NiV2S4 (C2/m), on the lattice of NiAl2S4
functional: DFT-PBEsol
transverse speed of sound in a polycrystal: 3.053 km/s
elastic Debye temperature: 399.9 K

TaCoSi (No. 216)
functional: DFT-PBEsol
transverse speed of sound in a polycrystal: 3.416 km/s
elastic Debye temperature: 464.8 K

NaBiTi2O6 (No. 99)
functional: DFT-r2SCAN
transverse speed of sound in a polycrystal: 2.490 km/s
elastic Debye temperature: 355.3 K

Y2Mn3OsSi4 (No. 115)
functional: DFT-r2SCAN
transverse speed of sound in a polycrystal: 3.655 km/s
elastic Debye temperature: 477.8 K

VPdPt (Fddd)
functional: PET-OMat-S (machine-learned potential)
transverse speed of sound in a polycrystal: 2.582 km/s
elastic Debye temperature: 352.1 K

Fe2WCSn (No. 123)
functional: DFT-HSE06
transverse speed of sound in a polycrystal: 3.130 km/s
elastic Debye temperature: 433.1 K

CsGeH (No. 11)
functional: DFT-PBEsol
transverse speed of sound in a polycrystal: 1.276 km/s
elastic Debye temperature: 141.4 K

Zr6IrBiSb (No. 189)
functional: PET-OMat-S (machine-learned potential)
transverse speed of sound in a polycrystal: 2.347 km/s
elastic Debye temperature: 276.9 K

Sc2Ni9Ga (P4/mmm)
functional: DFT-PBEsol
transverse speed of sound in a polycrystal: 3.081 km/s
elastic Debye temperature: 450.9 K

ZrCo2Al (No. 221)
functional: DFT-r2SCAN
remark: doubtful
transverse speed of sound in a polycrystal: 3.373 km/s
elastic Debye temperature: 464.0 K

Cs4RbKBi2 (P-62m)
functional: MACE-MPA-0 (machine-learned potential)
transverse speed of sound in a polycrystal: 0.972 km/s
elastic Debye temperature: 84.14 K

NiSi2P3 (No. 9)
functional: MACE-MPA-0 (machine-learned potential)
transverse speed of sound in a polycrystal: 3.333 km/s
elastic Debye temperature: 431.2 K

La3AgO6 (No. 10)
functional: DFT-PBEsol
transverse speed of sound in a polycrystal: 2.619 km/s
elastic Debye temperature: 354.0 K

Rb3SiTe3 (C2/m)
functional: DFT-PBEsol
transverse speed of sound in a polycrystal: 1.455 km/s
elastic Debye temperature: 140.8 K

HfSiGe2O8 (No. 2), P-1 order with 50% unlike pairs
functional: MACE-MPA-0 (machine-learned potential)
transverse speed of sound in a polycrystal: 4.346 km/s
elastic Debye temperature: 668.7 K

La2InTe (No. 74)
functional: MACE-MPA-0 (machine-learned potential)
transverse speed of sound in a polycrystal: 1.573 km/s
elastic Debye temperature: 160.3 K

Ag2FeCuP2O8 (No. 81), on the lattice of Ag2FeCuAs2O8
functional: DFT-r2SCAN
transverse speed of sound in a polycrystal: 2.354 km/s
elastic Debye temperature: 323.8 K

HfZr3Pb2As2 (No. 187)
functional: PET-OMat-S (machine-learned potential)
transverse speed of sound in a polycrystal: 1.796 km/s
elastic Debye temperature: 211.6 K

K3NaAu2Sb2 (No. 6)
functional: DFT-PBEsol
transverse speed of sound in a polycrystal: 1.342 km/s
elastic Debye temperature: 142.2 K

AgAlGeS4 (C2)
functional: PET-MAD-S 1.6 (machine-learned potential)
transverse speed of sound in a polycrystal: 2.236 km/s
elastic Debye temperature: 262.7 K

KAlTe2 (No. 140)
functional: DFT-HSE06
transverse speed of sound in a polycrystal: 1.718 km/s
elastic Debye temperature: 177.1 K

BeZnSi2P4 (No. 39)
functional: PET-MAD-S 1.6 (machine-learned potential)
transverse speed of sound in a polycrystal: 4.450 km/s
elastic Debye temperature: 560.9 K

Ca2Pb4Se3S3 (No. 10)
functional: DFT-PBEsol
transverse speed of sound in a polycrystal: 2.192 km/s
elastic Debye temperature: 244.4 K

TaCo (No. 63)
functional: DFT-PBEsol
transverse speed of sound in a polycrystal: 2.573 km/s
elastic Debye temperature: 357.3 K

TiSiO4 (No. 65)
functional: DFT (LDA)
transverse speed of sound in a polycrystal: 5.960 km/s
elastic Debye temperature: 950.9 K

α-U
functional: DFT-r2SCAN
transverse speed of sound in a polycrystal: 2.460 km/s
elastic Debye temperature: 299.9 K
measured: transverse speed of sound 1940 m/s (293 K), Debye temperature 248 K (calorimetric, limit T to 0 K)

HgZn4S3Se2 (No. 44)
functional: DFT-PBEsol
transverse speed of sound in a polycrystal: 2.218 km/s
elastic Debye temperature: 265.6 K

RbPtO6I (P-31c)
functional: SevenNet-0 (machine-learned potential)
transverse speed of sound in a polycrystal: 1.849 km/s
elastic Debye temperature: 238.7 K

Fe6CGe2 (No. 189)
functional: DFT-r2SCAN
transverse speed of sound in a polycrystal: 3.056 km/s
elastic Debye temperature: 456.7 K

Pu2Pt2Ge (No. 127)
functional: DFT-PBEsol
remark: not the ground state
transverse speed of sound in a polycrystal: 1.460 km/s
elastic Debye temperature: 179.4 K

InPbI3 (Cmcm)
functional: AM05
transverse speed of sound in a polycrystal: 0.942 km/s
elastic Debye temperature: 92.58 K

SrVFeP2 (No. 119)
functional: DFT-PBEsol
transverse speed of sound in a polycrystal: 2.535 km/s
elastic Debye temperature: 328.5 K